| compound | space group | functional | calculated gap between filled and empty bands at the mesh's k-points, which can be wider than the band gap (0 if under 0.1 eV) [eV] |
|---|---|---|---|
| Ca3MnRhO6 | C2/c, No. 15 | PBE+U | 0.53 |
| YSc2CrO6 | Cmc21 | r2SCAN | 1.53 |
| Sr3CoGe5O14 | P321 | PBE+U | 1.88 |
| K2NaMn2O4 | Fddd, No. 70 | PBE+U | 0.00 |
| Mn2VMoO8 | C2/m, No. 12 | r2SCAN | 0.00 |
| V2MnGeP | P63/mmc, No. 194 | PBE | 0.00 |
| Ba3CuVO6 | C2/c | r2SCAN | 0.38 |
| Pb2VO4 | P42/mbc | PBE+U | 1.47 |
| BaFe2TiO6 | R-3c, No. 167 | r2SCAN | 1.79 |
| Ca2Mn2CuO5 | Cmmm, No. 65 | PBE+U | 0.00 |
| KNi4Sn2 | I4/mcm | PBE | 0.00 |
| Cs2V2Bi2O7 | Imm2, No. 44 | PBE+U | 1.03 |